Computed values

According to DFT (LDA), SnC₂N₂O₂ [P1̄] has a directionally averaged hole effective mass (harmonic mean) of 1.149 m₀.
At the r2SCAN+D3(BJ)-ATM level, CsCaH2F [P4/mmm] shows a directionally averaged hole effective mass (harmonic mean) of 0.764 m₀.